Computed values

At the PBEsol+SOC level, the magnesium palladium platinum antimonide MgPdPt₄Sb (space group P4/mmm) shows a temperature coefficient of resistivity at room temperature of 0.35 % per K, a resistivity ρ at T = 77 K of 2.8 uOhm cm, an electrical resistivity ρ at room temperature of a 8 nm wire oriented along the most favourable of the three axes of 28 uOhm cm, a current-weighted MFP at room temperature of 13 nm, a Drude relaxation time at room temperature of 19 fs and an electronic thermal conductivity from the Wiedemann–Franz law at room temperature of 51 W m-1 K-1.